r²SCAN run on WMo4 (I4/m) finished: density of electronic states g(E) within roughly 0.2 eV on either side of the Fermi level = 0.521 states/eV per atom
PBEsol run on orthorhombic LaHfNO2 (Pmma) finished: electron effective mass = 0.54 m0
MACE-MPA-0 (machine-learned potential) run on cubic ZnCd3O4 (P-43m), +1.5% uniaxial strain along [001] finished: E_strained − E_unstrained = 0.329 meV atom⁻¹, axial stress under uniaxial loading (tensile positive) = 0.463 GPa
PBEsol run on CoZnO2 (Cm), -3% biaxial strain in the (001) plane finished: total magnetic moment per atom = 0.75 Bohr magnetons per atom
PET-MAD-S 1.6 (machine-learned potential) run on BaCaF2Cl2 (R-3m) finished: cell volume per atom = 23.7 A^3/atom
PBE+U run on tetragonal Sr2SbVO6 (P4/mmm) finished: density of electronic states g(E) within roughly 0.2 eV on either side of the Fermi level = 0.144 states/eV per atom, degree of spin polarisation around E_F = 77.87 %, maximum atom-resolved spin moment = 1.724 Bohr magnetons
SevenNet-l3i5 (machine-learned potential) run on chalcopyrite copper aluminum disulfide finished: formation energy from the elements = -0.82 eV atom⁻¹
PBE run on ReSeTe (P-6m2) finished: theoretical VBM–CBM gap = 0.00 eV
LDA run on monoclinic GaAl3As4 (Cm), +1.5% shear strain between [001] and [010] finished: theoretical min. direct gap = 0.968 eV; vs experiment: unstrained Ga0.25Al0.75As (alloy, F-43m): smallest direct gap = 2.42 eV (300 K, Schottky barrier photoresponse)
PET-OMat-S+D3(BJ) (machine-learned potential) run on trigonal In3GaTe4 (P3m1) finished: formation energy from the elements = -0.28 eV atom⁻¹
PBEsol+D3 run on trigonal CdHgTe2 (P3m1) (remark: without LO-TO splitting) finished: highest Γ-point phonon frequency = 160 cm-1
PBEsol run on HfZr2SiS8 (Pmm2), on the lattice of HfZr2TiS8 finished: density of electronic states g(E) within roughly 0.4 eV on either side of the Fermi level = 0.335 states/eV per atom
PBE run on trigonal TiSi3O8 (P3) finished: cell volume per atom = 17.9 A^3/atom
r2SCAN+SOC run on cubic Sr3AsBi (Pm-3m) finished: cell volume per atom = 40.2 A^3/atom
r²SCAN run on monoclinic Hf3TiNb2N6 (C2/m), +1.5% uniaxial strain along [001] finished: a = 13.72 angstrom, lattice constant b = 3.128 angstrom, unit-cell parameter c = 6.381 angstrom, density = 10.68 g/cm^3, mean distance to the closest neighbouring atom = 2.187 angstrom, minimum first-shell distance around Hf = 2.159 angstrom
rVV10 run on trigonal GeBi3SbTe7 (P3m1) finished: hole effective mass (harmonic mean over directions) = 0.085 m0
PBEsol run on NbWMo (Fmm2), +2.4% biaxial strain in the (001) plane finished: maximum first-shell bond length around niobium = 2.825 angstrom, lattice strain Δd/d_0 of the (001) planes = -2.168 %
r²SCAN run on TiTa2NbO8 (C2/m), on the lattice of TiV2NbO8 finished: density of electronic states g(E) within roughly 0.4 eV on either side of the Fermi level = 0.520 states/eV per atom
PW91 run on cubic TiCrCo4 (F-43m), -2.25% biaxial strain in the (001) plane, other dimensions held finished: density of electronic states g(E) within roughly 0.2 eV on either side of the Fermi level = 1.394 states/eV per atom, degree of spin polarisation around E_F = -10.86 %, maximum atom-resolved spin moment = 2.573 Bohr magnetons
r2SCAN+rVV10 run on monoclinic La2NiSnO6 (P2_1/c), spins alternating (001) planes finished: cell volume per atom = 12.8 A^3/atom
PBEsol run on tetragonal Al3Si6N11 (P4bm) finished: theoretical min. direct gap = 1.221 eV
LAK run on orthorhombic lanthanum aluminate (LaAlO3) (Imma) (remark: doubtful: it includes the strain energy of another functional's geometry) finished: formation energy from the elements = -3.66 eV atom⁻¹; vs experiment: LaAlO3 (perovskite, R-3c): formation enthalpy = -1801.6 kJ/mol, or -3.7345 eV/atom (298 K)
PET-MAD-S 1.6 (machine-learned potential) run on monoclinic Ti6CN5 (P2/m) finished: cell volume per atom = 9.7 A^3/atom
PBEsol run on tetragonal HfWO4 (P4/mmm), +1.5% uniaxial strain along [001] finished: ⟨ε_⊥⟩ = -0.290 %